First-principles data

CuCdZn2O4 (space group Pm) was studied in GGA-PBE, where its net magnetic moment μ equals 0.1 μB/atom.
Within LDA, MnPS3 (space group C2/m) (under uniaxial strain of +2.25% in the [010] direction, other dimensions fixed) is found to have a net magnetic moment μ of 0.0 μB/atom.
Within LDA, FeCoPdRh (space group Pmmm) is found to have a net magnetic moment μ of 1.3 μB/atom.
Within GGA-PBE, TiRuO4 (space group P2_1/c) (under 5 GPa) is found to have a net magnetic moment μ of 0.1 μB/atom.
MgNi2O4 (space group Fd-3m) (ferromagnetic configuration) was studied in r²SCAN, where its net magnetic moment μ equals 0.3 μB/atom.
A nanosheet of VSe2 was studied in LDA, where its net magnetic moment μ equals 0.1 μB/atom.
BaSrNiO3 (space group C2/c) was studied in PBE+U, where its net magnetic moment μ equals 0.0 μB/atom.
FeCo2NiB2 (space group Cm) was studied in LAK, where its net magnetic moment μ equals 1.0 μB/atom.